Computed values

We ran r2SCAN+rVV10 on a WSSe homobilayer with atomic sequence Se-W-S-S-W-Se from the bottom, on the sliding pathway from AbA BcB to AbA CaC (under a vertical pressure of 4 GPa, sites lettered from the bottom, anions in capitals) (remark: this method missed its lab check) and found that its shear domain wall width (Frenkel-Kontorova model) is 2.77 nm.